First-principles data

thallium gallium chloride (TlGaCl6) (space group C2, No. 5) by DD-r2SCANH -> calculated minimum direct band gap 4.939 eV, median photon energy of the optical transitions 10.92 eV
FeC4O4 (space group Ibam, No. 72), [100] axis strained uniaxially by +2% by hybrid DFT (HSE06) -> calculated minimum direct band gap 3.111 eV
potassium thallium indium antimonide (K2TlInSb2) (space group Cm, No. 8), cell parameters taken from K2AlInSb2 by TPSSh -> calculated minimum direct band gap 0.850 eV
barium strontium oxide (BaSrO2) (space group P4/mmm, No. 123) by HISS -> calculated minimum direct band gap 4.195 eV, G_VRH 48.40 GPa, VRH-averaged elastic modulus E 122.7 GPa, C11 150.9 GPa, C12 59.74 GPa, C13 52.85 GPa
Hf2SnS4Se2 (space group P-3m1, No. 164) by MGGAC -> calculated minimum direct band gap 1.702 eV
H8N2ClF (space group F-43m, No. 216) by hybrid DFT (HSE06) -> calculated minimum direct band gap 7.094 eV
Sr4N2HBr (space group R-3m, No. 166) by LC-ωPBE -> calculated minimum direct band gap 7.988 eV
AuIn5S4Se4 (space group P-42m) by hybrid DFT (HSE06) -> calculated minimum direct band gap 1.242 eV
Rb2LaYTe4 (space group P2/m) by hybrid DFT (HSE06) -> calculated minimum direct band gap 2.158 eV, direction-averaged hole mass mh (harmonic mean) 0.407 m₀
V2MoO8 (space group Cmm2) by DFT (r2SCAN) -> calculated minimum direct band gap 1.597 eV
Al8As7Sb (space group R3, No. 146) by TASK -> calculated minimum direct band gap 1.121 eV
C7H7ClN2O (space group P-1) by RS-DDH -> calculated minimum direct band gap 5.131 eV